crystal & symmetry & method & remark & net magnetic moment μ [μB per atom] \\
\hline
YbMgS2 & R-3m & DFT (r2SCAN) & - & 0.0 \\
tetragonal Rb₆CdBr₈F₃₂ & P422, No. 89 & r2SCAN+rVV10 & - & 0.0 \\
tetragonal PdSeF & P4₂/mmc, No. 131 & r2SCAN+rVV10 & - & 0.0 \\
orthorhombic BaCdOTe & Cmc2₁, No. 36 & DFT (r2SCAN) & - & 0.0 \\
trigonal intermetallic Li₂CoAl₃ & P3̄m1, No. 164 & DFT (r2SCAN) & - & 0.0 \\
cubic intermetallic VTc & Pm3̄m, No. 221 & DFT (r2SCAN) & - & 0.0 \\
monoclinic LiAsH₂ & C2, No. 5 & r2SCAN+rVV10 & - & 0.0 \\
tetragonal erbium cobalt silicide ErCoSi₂ & I4₁/amd, No. 141 & r2SCAN+rVV10 & 4f moments left out & 0.0 \\
rhombohedral lithium scandium selenide LiScSe₂ & R3̄m, No. 166 & r2SCAN+rVV10 & - & 0.0 \\
Zn2PtTe2I4 & P-3m1 & vdW-DF3-opt2 & - & 0.0 \\
monoclinic TlPaOBr₄ & C2/m, No. 12 & r2SCAN+rVV10 & - & 0.0 \\
orthorhombic lithium chromium oxide Li₂CrO₃ & Immm, No. 71 & r2SCAN+U & - & 0.3 \\
hexagonal Ti₄AlC₂P & P6̄m2, No. 187 & DFT (PBEsol) & - & 0.0 \\
tetragonal Na₅CuO₂Te & P4/mmm, No. 123 & DFT (r2SCAN) & - & 0.0 \\
cubic intermetallic Cu₂NiSn & F4̄3m, No. 216 & DFT (r2SCAN) & - & 0.0 \\
CaZn2Al2 & I4/mmm & DFT (PBEsol) & - & 0.0 \\
Ca3AgHg2Pb3 & P-6m2 & DFT (r2SCAN) & - & 0.0 \\
monoclinic aluminum orthoniobate & P2/c, No. 13 & DFT (r2SCAN) & - & 0.0 \\
trigonal NaBi₂H₂I & P3̄m1, No. 164 & DFT (LDA) & - & 0.0 \\
CaAg & Cmcm & DFT (r2SCAN) & - & 0.0 \\
orthorhombic barium zinc oxide & Pnma, No. 62 & DFT (r2SCAN) & - & 0.0 \\
antiperovskite Sr₃GeO & Pnma, No. 62 & hybrid DFT (HSE06) & - & 0.0 \\
monoclinic thallium silver copper sulfide Tl₂AgCuS₂ & P2₁/m, No. 11 & DFT (r2SCAN) & - & 0.0 \\
orthorhombic potassium lanthanum selenide KLaSe₃ & Pmmn, No. 59 & r2SCAN+rVV10 & - & 0.0 \\
trigonal intermetallic K₂In₇ & P3̄m1, No. 164 & DFT (r2SCAN) & - & 0.0 \\
orthorhombic indium oxide hydroxide & Pmn2₁, No. 31 & optB86b-vdW & - & 0.0 \\
rhombohedral lithium vanadium molybdenum oxide LiVMo₃O₁₂ & R3, No. 146 & r2SCAN+rVV10 & - & 0.0 \\
trigonal thallium barium sulfide Tl₄Ba₃S₅ & P3̄m1, No. 164 & r2SCAN+rVV10 & - & 0.0 \\
trigonal antimony sulphoiodide & P3m1, No. 156 & r2SCAN+rVV10 & - & 0.0 \\
hexagonal yttrium copper carbide YCuC & P6₃/mmc, No. 194 & DFT (r2SCAN) & - & 0.0 \\
Zr14CoNi2Cu17 & P1 & DFT (r2SCAN) & the magnetic order is undecided & 0.0 \\
orthorhombic calcium thallium arsenide Ca₃TlAs₃ & Pnma, No. 62 & DFT (r2SCAN) & - & 0.0 \\